First-principles data

r²SCAN predicts that a Cd substitutional on Bi in orthorhombic SrBi₂Ta₂O₉ [Cmc2₁, orthorhombic] (remark: this charge state isn't settled) has a nearest-neighbour Cd–O distance, charge state +1 of 2.25 angstrom, an off-center distance of the Cd dopant, charge state +1 of 0.20 angstrom, a nearest-neighbour Cd–O distance, charge state -1 of 2.27 angstrom and an off-center distance of the Cd dopant, charge state -1 of 0.13 angstrom. DD-RSH-CAM predicts that a Cd substitutional on Hf in ferroelectric orthorhombic HfO₂ has a nearest-neighbour Cd–O distance, charge state 0 of 2.12 angstrom, an off-center distance of the Cd dopant, charge state 0 of 0.10 angstrom, a nearest-neighbour Cd–O distance, charge state -2 of 2.14 angstrom and an off-center distance of the Cd dopant, charge state -2 of 0.08 angstrom. r²SCAN gives a Cd substitutional on Zr in m-ZrO₂ (remark: this charge state isn't settled) a nearest-neighbour Cd–O distance, charge state +1 of 2.21 angstrom and an off-center distance of the Cd dopant, charge state +1 of 0.26 angstrom. HSE gives a Cd substitutional on In in ZnInGaO₄ [R3m, rhombohedral] a nearest-neighbour Cd–O distance, charge state +1 of 2.18 angstrom, an off-center distance of the Cd dopant, charge state +1 of 0.01 angstrom, a nearest-neighbour Cd–O distance, charge state 0 of 2.20 angstrom, an off-center distance of the Cd dopant, charge state 0 of 0.01 angstrom, a nearest-neighbour Cd–O distance, charge state -1 of 2.29 angstrom and an off-center distance of the Cd dopant, charge state -1 of 0.03 angstrom.